Calculated properties

r2SCAN+SOC predicts that Al substituting for Ge in ZrPtGe [P63mc] (1 in 12) has a density of states within about 0.4 eV of the Fermi level of 0.161 states/eV per atom.
PBEsol+DMFT gives HfZr2Fe6Al3 [Immm] a largest lasting moment of a d shell in the paramagnet of 0.484 μB, a largest instantaneous moment of a d shell of 1.736 μB and a mass enhancement of the quasiparticles of 1.569.
MACE-MPA-0 (machine-learned potential) predicts that the (001) GeSiO4 surface [P-421m] (11.2 Å thin film) has a surface energy of 2.42 J/m².
hybrid DFT (HSE06) predicts that zirconium substituting for titanium (ZrTi) in TiRhAs [Pnma] (25% Zr substitution) (remark: doubtful: the average over energy may be far from the value at the Fermi level itself, and can even change the other way) has a density of states within about 0.4 eV of the Fermi level of 0.216 states/eV per atom.
r2SCAN+D3(BJ)-ATM predicts that a nanosheet of Li2HfCl6 (lithium hafnium chloride) [R-3] (1 layer thick) has a formation energy of -2.14 eV per atom.
vdW-DF2 predicts that the (110) surface of IrPt8 [I4/mmm] (11.7 Å film) has a density of states within about 0.2 eV of the Fermi level of 1.834 states/eV per atom.
Stillinger-Weber (force field) gives Cd5ZnS4Se2 [Pmm2] a volume of 24.9 Å³ per atom.
DFT (r2SCAN) predicts that Zn substituting for Ru in RuB [P-6m2] (5.56% Zn) has a density of states within about 0.4 eV of the Fermi level of 0.304 states/eV per atom.
PET-OMAD-S (machine-learned potential) gives LaRh4Ge2 [P42/mnm] an elastic constant C44 of 66.00 GPa, a Poisson's ratio (Hill average) of 0.335, a longitudinal speed of sound in a polycrystal of 4.957 km/s, a transverse speed of sound in a polycrystal of 2.471 km/s and an elastic Debye temperature of 324.5 K.
DFT (PBEsol) gives In2GaAlTe4 [I-42m] (remark: without LO-TO splitting) a highest zone-center phonon of 303 cm⁻¹.
r2SCAN+rVV10 gives cadmium substituting for copper (CdCu) in TiNiCuZn [F-43m] (1 out of 8) a density of states within about 0.4 eV of the Fermi level of 0.659 states/eV per atom.
r2SCAN+rVV10 predicts that nickel substituting for ruthenium (NiRu) (next to 1 Ag, 7 Al, 2 Co and 4 Ru) in Ru3CoAgAl5 [Cm] (1 out of 9) has a density of states within about 0.4 eV of the Fermi level of 0.408 states/eV per atom, a spin polarisation near the Fermi level of -18.88 %, a net spin moment of the cell of 7.499 μB and a largest spin moment on one atom of 2.040 μB.
vdW-DF-C09 gives a (100) surface slab of NiAu2In (~8 Å slab cut parallel to the {110} planes of the tetragonal parent structure) a work function of 4.75 eV.
DFT (r2SCAN) gives silicon substituting for aluminum (SiAl) (site 1 of 2) in LiHAlPO5 [P-1] (1 out of 4) a substitution energy of 6.15 eV.
BEEF-vdW predicts that Hf3MnN [Cmcm] has a density of states within about 0.4 eV of the Fermi level of 0.873 states/eV per atom.
DFT (r2SCAN) gives the (010) In5Se surface [Cm] (5.8 Å thin film) a work function of 4.04 eV.